Calculations on a fluorine-for-oxygen substitution neighboring a zinc-for-aluminum substitution in alpha-Al$_2$O$_3$ (charge -1, spin 1/2, about C1 symmetry, nucleus: F with 2 Al at 1.75 to 2.10 Å and 1 Zn at 2.06 Å, part of the defect, 2.06 Å from the atom with the most spin) with hybrid DFT (HSE06) (remark: this charge is never the stable one; in a test radical the isotropic part was over 25% off the all-electron value) yield a smallest-magnitude principal value of the ¹⁹F hyperfine tensor of 1761 MHz, a ¹⁹F principal hyperfine coupling constant (intermediate in magnitude) of 1769 MHz, a ¹⁹F hyperfine A-tensor eigenvalue with the largest absolute value of 2229 MHz and a core-polarisation correction to a$_{iso}$(¹⁹F) of -64.8 MHz.

Calculations on a fluorine-for-oxygen substitution neighboring a lithium-for-gallium substitution in β-Ga$_2$O$_3$ (C2/m, #12) (charge +2, spin 3/2, on the Ga site with 4 O at a mean 1.84 Å and the O site with 4 Ga at a mean 2.01 Å, about Cs symmetry, nucleus: F with 1 Li at 1.79 Å and 1 Ga at 2.10 Å, part of the defect, 3.24 Å from the atom with the most spin) with hybrid DFT (HSE06) (remark: the ground state is unsure; in a test radical the isotropic part was over 25% off the all-electron value) yield a smallest-magnitude principal value of the ¹⁹F hyperfine tensor of -0.60 MHz, a ¹⁹F principal hyperfine coupling constant (intermediate in magnitude) of -6.34 MHz, a ¹⁹F hyperfine A-tensor eigenvalue with the largest absolute value of -6.56 MHz and a core-polarisation correction to a$_{iso}$(¹⁹F) of -0.27 MHz.